Computed values

r2SCAN predicts that Sr3Pd4Si2 (#12) has an elastic stiffness constant C11 of 81.3 GPa, an elastic stiffness constant C12 of 42.0 GPa, an elastic stiffness constant C13 of 43.9 GPa, an elastic stiffness constant C22 of 90.7 GPa, an elastic stiffness constant C23 of 51.4 GPa and an elastic stiffness constant C33 of 89.8 GPa.

r2SCAN shifted to the HSE06 gap predicts that Sc2RhPuO8 (#65) has an index of refraction for a-polarized light (589 nm) of 3.16, a refractive index for 589 nm light polarised parallel to the b-axis of 2.43 and a c-axis refractive index at 589 nm of 3.48.

r2SCAN+rVV10 predicts that NaNpI6 (#148) has an electron effective mass in the ab plane of 2.7 m_0 and an electron effective mass m_e* along the c direction of 11 m_0.

r2SCAN predicts that SrY3Fe (#221) has a magnetization of 0.009 T and a spin polarization at E_F of 32 %.

r2SCAN+rVV10 predicts that Sn-119 Moessbauer spectrometry of Sn2(OH)2Cl6·5H2O (#15) has a Sn isomer shift δ (vs. CaSnO3 or SnO2) of 0.35 mm/s, a Sn quadrupole splitting of -0.55 mm/s, a tin electric field gradient (V_zz) of 6.62 ×10²¹ V/m² and a (V_xx − V_yy)/V_zz at the Sn site of 0.26.

r2SCAN predicts that BaMgRuGa2 (#123) has a bulk elastic modulus of 69 GPa.

r2SCAN predicts that YMgPt (#62) has an yttrium electric field gradient (V_zz) of 4.30 ×10²¹ V/m², a (V_xx − V_yy)/V_zz at the Y site of 0.08, a magnesium electric field gradient (V_zz) of -0.94 ×10²¹ V/m², a (V_xx − V_yy)/V_zz at the Mg site of 0.11, a Mg quadrupolar coupling magnitude of 4.53 MHz and a frequency of the uppermost Mg NQR line of 1.36 MHz.

r2SCAN gives Co2NiGa2 (Cmcm) a magnetization of 0.53 T and a spin polarization at E_F of -15 %.

r2SCAN+rVV10 gives N2H4·H2O (#152) an electron effective mass m* of 1.20 m_0.

r2SCAN+rVV10 predicts that Na8SnSb4 (#227) has an E(VB) − E(VB−1) of 0.00 eV.

r2SCAN predicts that Ca2Ru2SnSi (#99) has an elastic stiffness constant C11 of 152 GPa, an elastic stiffness constant C12 of 50.3 GPa, an elastic stiffness constant C13 of 33.8 GPa, an elastic stiffness constant C33 of 73.6 GPa, an elastic stiffness constant C44 of 27.7 GPa and an elastic stiffness constant C66 of 74.1 GPa.

r2SCAN+U+rVV10 gives Cs2MoBrCl6 (P-1) a net magnetic moment μ of 0.1 μB/atom.

r2SCAN gives NbNiPd (#63) a CIELAB lightness L* of 80, a CIELAB a* of 1, a CIELAB b* (+ yellow, − blue) of 0.00 and a C* value in CIELAB color space of 1.

r2SCAN+rVV10 predicts that ordered In0.5Ga0.5F2 (#15) has an E_above_hull of 62 meV/atom, a cohesion energy of 4.07 eV/atom and a density of 3.91 g cm⁻³.

r2SCAN+rVV10 gives FrGa3Cl8 (#12) an electron effective mass m* of 1.90 m_0.

r2SCAN+rVV10 gives NaPuCl5 (C2/c) a formation energy per atom of -2.1 eV/atom.

r2SCAN predicts that CaMg8Ir4 (#139) has a shear modulus μ of 40.1 GPa, a Young's modulus of elasticity of 105 GPa, a Poisson's coefficient ν of 0.31, a density of 7.01 g cm⁻³, an inverse volume compressibility of 93.0 GPa and a universal anisotropy of 0.67.

r2SCAN gives LaPtZn (#189) a N(E_F) of 0.71 per eV per atom.

r2SCAN predicts that V2IrSi2 (#127) has a normalized volume derivative of the magnetic moment, (V/M)(dM/dV) of 2.73 and an inverse volume compressibility of 177 GPa.

r2SCAN+rVV10 predicts that Ba4PdP (#12) has a formation energy per atom of -0.7 eV/atom.

r2SCAN+rVV10 predicts that K2HgZrI6 (#146) has a mean Bader atomic volume of potassium of 24.1 Å3, a mean Bader atomic volume of mercury of 40.2 Å3, a mean Bader atomic volume of zirconium of 14.4 Å3 and a mean Bader atomic volume of iodine of 52.1 Å3.

r2SCAN gives Ba3SbO6 (P21/c) an antimony electric field gradient (V_zz) of -3.39 ×10²¹ V/m², a (V_xx − V_yy)/V_zz at the Sb site of 0.53, a Sb quadrupolar coupling magnitude of 44.5 MHz and a frequency of the uppermost Sb NQR line of 12.7 MHz.

r2SCAN gives Ag3In2Sn (#63) an imaginary part of the interband dielectric function at 0.5 eV of 64, an imaginary part of the interband dielectric function at 0.75 eV of 49, an imaginary part of the interband dielectric function at 1 eV of 42, an imaginary part of the interband dielectric function at 1.25 eV of 39, an imaginary part of the interband dielectric function at 1.5 eV of 35 and an imaginary part of the interband dielectric function at 2 eV of 19.

r2SCAN gives calcium nitride chloride (Ca2NCl) (#166) a ∂E_g/∂p of -32.1 meV/GPa, a computed band gap volume deformation potential of 2.08 eV, a computed direct band gap deformation potential ∂E_g,dir/∂ln V of 2.08 eV and an inverse volume compressibility of 64.6 GPa.

r2SCAN+rVV10 predicts that C13H11ClN2OPt (P-1) has a formation energy per atom of -0.1 eV/atom.

r2SCAN gives Y6TaO12 (#148) an Y 4d electron count per atom (filled states) of 1.2, an occupied Y 4d band center relative to the valence band maximum of -2.24 eV, a Ta 5d electron count per atom (filled states) of 2.3, an occupied Ta 5d band center relative to the valence band maximum of -3.45 eV, an O 2p electron count per atom (filled states) of 4.9 and an occupied O 2p band center relative to the valence band maximum of -1.71 eV.

r2SCAN gives Rh2HfAl (#139) an average Rh Bader charge of -1.63 e, an average Hf Bader charge of 1.73 e and an average Al Bader charge of 1.54 e.

r2SCAN predicts that La2Ru2Zn2C (#12) has an elastic stiffness constant C46 of -0.6 GPa.

r2SCAN gives HfTi4Cu (P4/mmm) an imaginary part of the interband dielectric function at 3 eV of 13 and an imaginary part of the interband dielectric function at 5 eV of 8.2.

r2SCAN+U gives spinel MnRh2O4 a VB1–VB2 splitting in the spin channel of the VBM of 0.00 eV.

r2SCAN+rVV10 gives Ga2SBr2 (#11) an E_above_hull of 91 meV/atom, a cohesion energy of 3.14 eV/atom and a density of 3.77 g cm⁻³.

r2SCAN predicts that EuV2PoO8 (#119) has a formation energy per atom of -2.4 eV/atom.